RbIn3Br4 (space group P-1) was studied in r2SCAN+rVV10, where its crystallographic density D_x equals 4.67 g/cm³, its energy relative to competing phases equals 28 meV per atom and its cohesive energy (E_coh) equals 2.87 eV per atom.